Simulation summary

Calculations on A-site-ordered perovskite BaLaCo2O6 (space group P4/mmm) with SevenNet-0 (machine-learned potential) yield an atomic volume of 12 Å^3/atom. With rev-vdW-DF2, we obtain for ScBN2 (space group P-3m1) an atomic volume of 10 Å^3/atom. With PET-MAD-S 1.6 (machine-learned potential), we obtain for Cs2AuAsI6 (space group P4/mmm) (P4/mmm order with 67% unlike pairs) an atomic volume of 40 Å^3/atom. With PBEsol, we obtain for LiBiV2O7 (space group C2) a unit cell dimension a of 7.114 Å, a b-axis length of 8.733 Å, a lattice parameter c of 4.918 Å, a density of 4.730 g/cc, an average nearest-neighbor distance of 1.788 Å and a β (conventional cell) of 98.98 °. With r2SCAN+D3(BJ), we obtain for AuBi3 (space group P4/mmm) (P = 1 GPa) an average DOS within approximately ±0.2 eV of the Fermi level of 0.434 states/eV per atom and an average electron speed at the Fermi level of 11.55 10⁵ m/s. Calculations on TiTaRu2 (space group Fm-3m) with PBE (remark: doubtful) yield an average DOS within approximately ±0.2 eV of the Fermi level of 0.873 states/eV per atom. Calculations on GeSnO4 (space group P63mc) with SevenNet-0+D3(BJ) (machine-learned potential) yield an atomic volume of 25 Å^3/atom. Calculations on SnHfO4 (space group Cmmm) with PET-MAD-S 1.6 (machine-learned potential) yield a lowest optical phonon frequency at Γ (imaginary shown as negative) of 118.5 cm^-1.